DFT results

[r2SCAN meta-GGA] Mn2FeTaO6 [R3, No. 146]: ρ_calc = 6.65 g/cm³, signed distance to the hull of all other phases (positive above) = 28 meV/atom, cohesive energy of the solid = 5.90 eV/atom
[r2SCAN meta-GGA] Sc2PtSn [Pnma, No. 62]: magnetization M = 0.0 μ_B/atom
[DFT (PBE)] FeHf2Ta3O12 [I-4m2, No. 119]: E_form = -2.8 eV/atom
[r2SCAN meta-GGA] Y11Mg2Ni6 [Cm]: ρ_calc = 4.99 g/cm³, signed distance to the hull of all other phases (positive above) = 37 meV/atom, cohesive energy of the solid = 4.27 eV/atom, density of states at the Fermi level = 1.10 per eV per atom
[r2SCAN meta-GGA] Ca2Fe2RuO8 [C2, No. 5]: E_form = -2.0 eV/atom
[r2SCAN+rVV10] TaNSe [Pmmn, No. 59]: ρ_calc = 8.15 g/cm³, cohesive energy of the solid = 6.37 eV/atom
[r2SCAN+rVV10] MnNb2S4 [Cc, No. 9]: ρ_calc = 4.97 g/cm³, signed distance to the hull of all other phases (positive above) = -20 meV/atom, cohesive energy of the solid = 5.49 eV/atom [experiment: Mn0.5NbS2 (alloy, hexagonal): density 4.71 g/cm³]
[r2SCAN+D4 with independent particles and HSE06's gap] WSb2O6 [Fmm2, No. 42], gap: HSE06, wavelength: 589, thickness: 500: IPA optical dielectric constant = 5.04
[DFT (PBE)] NiTi2S4 [C2/m, No. 12]: compression modulus = 89 GPa
[r2SCAN meta-GGA] AlVO4 [P-1], no spin: volume per atom = 9 A^3/atom
[HSE06 hybrid DFT] Na2PtAs [Cmcm, No. 63]: calculated band gap = 0.0 eV
[r2SCAN meta-GGA] Al3PSe3 [Pmn21, No. 31]: volume per atom = 24 A^3/atom
[DFT (PBE)] ReNi [P-6m2, No. 187]: volume per atom = 13 A^3/atom
[r2SCAN meta-GGA] GdCoO3 [Pnma]: calculated band gap = 1.0 eV
[r2SCAN meta-GGA] Na2PtIn [F-43m, No. 216]: magnetization M = 0.0 μ_B/atom
[r2SCAN meta-GGA] YbFeGe [C2/m, No. 12]: calculated band gap = 0.0 eV